Simulation summary

Q: What does DFT-PBEsol give for tetragonal CoCeGe<sub>3</sub> (space group I4mm) (-0.5% uniaxial strain parallel to [100])?
A: The lowest optical phonon at the zone centre (negative if imaginary) is 109.5 cm⁻¹.

Task: estimate the OFR2 result for Ba2Zn3S5 (space group Cmmm).
Answer: density of states within about 0.2 eV of the Fermi level 0.154 states/eV per atom

Q: What does DFT-PBEsol give for In3Al2P4Sb (space group R3m)?
A: The volume is 24.9 Å³/atom.

Q: What does PET-MAD-S 1.6 (machine-learned potential) give for rhombohedral Al<sub>5</sub>P<sub>3</sub>BiSb (space group R3m) ([1-100]–[0001] shear strain: +5.4%) (remark: without LO-TO splitting)?
A: The top optical phonon is 448 cm-1.

Q: What does DFT-PBEsol give for monoclinic ZnHgSSe (space group Cm)?
A: The hole mass (harmonic mean over directions) is 0.115 m_e.

Task: estimate the DFT (LDA) result for orthorhombic Sb<sub>2</sub>Te<sub>2</sub>Se (space group Immm).
Answer: energy of formation -0.07 eV/atom

Task: estimate the MACE-MPA-0 (machine-learned potential) result for tetragonal CuCeOTe (space group P4/nmm).
Answer: lowest optical phonon at the zone centre (negative if imaginary) 35.59 cm⁻¹

Q: What does HSEsol give for orthorhombic Pb<sub>3</sub>Co<sub>2</sub>Mn (space group Cmmm)?
A: The volume is 20.7 Å³/atom.

Q: What does hybrid DFT (HSE06) give for CrRh2 (space group P63/mmc)?
A: The volume is 12.8 Å³/atom.

Q: What does DFT-PBEsol give for tetragonal Ga<sub>2</sub>ZnAu<sub>3</sub> (space group P4/mmm)?
A: The density of states within about 0.2 eV of the Fermi level is 0.267 states/eV per atom, the Drude plasma energy (mean over directions) is 7.289 eV, the Drude plasma energy (in the basal plane) is 7.612 eV, the Drude plasma energy (along c) is 6.597 eV, the resistivity times mean free path, ρλ (mean over directions) is 10.77 10⁻¹⁶ Ω m² and the resistivity times mean free path, ρλ (in the basal plane) is 10.15 10⁻¹⁶ Ω m².

Task: estimate the GAM result for orthorhombic Al<sub>3</sub>PtWTi (space group Amm2).
Answer: energy of formation -0.36 eV/atom

Q: What does DFT-PBEsol give for rhombohedral Al<sub>2</sub>In<sub>3</sub>AsSb<sub>4</sub> (space group R3m) (pressure: 3 GPa)?
A: The lowest optical phonon at the zone centre (negative if imaginary) is 22.77 cm⁻¹.

Q: What does PET-OMAD-S+D3(BJ) (machine-learned potential) give for LiLa2NbO6 (space group P21/c) (+4.5% shear strain between [001] and [010]) (remark: without LO-TO splitting)?
A: The top optical phonon is 681 cm-1.

Q: What does rev-vdW-DF2 give for rhombohedral YLaSbTe (space group R3m)?
A: The density of states within about 0.2 eV of the Fermi level is 0.412 states/eV per atom and the mean Fermi velocity is 6.510 10⁵ m/s.

Task: estimate the RS-DDH result for monoclinic RhIrP<sub>2</sub>S<sub>2</sub> (space group P2<sub>1</sub>).
Answer: calculated band gap 2.16 eV

Task: estimate the DFT-PBEsol result for trigonal La<sub>2</sub>CaTe<sub>3</sub> (space group P-3m1) ([0001]–[1-100] shear strain: +1.8%).
Answer: density of states within about 0.2 eV of the Fermi level 0.491 states/eV per atom, energy relative to the unstrained cell 1.465 meV/atom and shear stress 0.815 GPa

Q: What does DFT (r2SCAN) give for tetragonal ScY<sub>3</sub>Mg<sub>2</sub> (space group P4/mmm) (+3% uniaxial strain parallel to [100]) (remark: without LO-TO splitting)?
A: The top optical phonon is 222 cm-1.

Q: What does hybrid DFT (HSE06) give for stannite SnCdCu<sub>2</sub>Se<sub>4</sub> (space group I-42m) (+3% uniaxial strain parallel to [001])?
A: The calculated smallest direct gap is 0.705 eV, the energy relative to the unstrained cell is 2.887 meV/atom and the uniaxial stress, positive in tension is 1.255 GPa.
Measurements on unstrained SnCdCu2Se4 (stannite, I-42m) find a band gap of 0.9 eV (298 K).

Q: What does PET-OMat-S (machine-learned potential) give for tetragonal CoMo<sub>2</sub>Ta<sub>3</sub> (space group P4/mmm)?
A: The volume is 16.1 Å³/atom.

Q: What does DFT-PBEsol give for monoclinic NaCs<sub>3</sub>Fr<sub>2</sub>H<sub>6</sub> (space group Cm)?
A: The volume is 27.9 Å³/atom.

Task: estimate the MS-PBEl result for Ta5Cu (space group P2/m).
Answer: density of states within about 0.4 eV of the Fermi level 0.758 states/eV per atom

Q: What does DFT-PBEsol give for chalcopyrite-type SnZnSb<sub>2</sub> (-0.75% equibiaxial strain in (110))?
A: The lowest optical phonon at the zone centre (negative if imaginary) is 41.77 cm⁻¹.

Task: estimate the DFT-PBEsol result for rhombohedral WTiC<sub>2</sub> (space group R3m).
Answer: bulk modulus 330 GPa

Task: estimate the hybrid DFT (HSE06) result for monoclinic Mg<sub>2</sub>SnTl<sub>2</sub>Te<sub>4</sub> (space group C2/m).
Answer: calculated smallest direct gap 1.590 eV